Calculated properties

According to DFT-HSE06, a neutral vacancy on the tellurium sublattice in Pb7Se5Te2 [C2/m, No. 12] (42-atom supercell) has a calculated widest gap near the Fermi level of 0.469 eV and a calculated gap between filled and empty levels of 0.201 eV.
According to PBE0, sulfur-site ruthenium in beta-GaS [P6_3/mmc, No. 194] (substitution level 1/16) (remark: doubtful: the run may have ended in a false, metastable or unconverged electronic or spin state) has a calculated widest gap near the Fermi level of 0.312 eV and a calculated gap between filled and empty levels of 0.000 eV. Experimentally, undoped GaS (P63/mmc) has a band gap of 2.4 eV (approximate).
According to evGW0@r2SCAN, Cs2CoS2F [P-3m1, No. 164] has a calculated widest gap near the Fermi level of 1.952 eV and a calculated gap between filled and empty levels of 1.952 eV.
According to DFT-HSE06, a neutral vacancy on the cadmium sublattice (site 1 of 2) in Cd2Zn5S7 [R3m, No. 160] (42-atom supercell) (remark: doubtful: the moment doesn't fit the electron count, so bands are partly filled on this k-mesh) has a calculated widest gap near the Fermi level of 2.013 eV, a calculated gap between filled and empty levels of 0.000 eV, a net spin moment of the cell of 1 μB and a largest spin moment on one atom of 0.168 μB.